CsAuH2 [R-3m] by DSH → computed Eg^dir 6.089 eV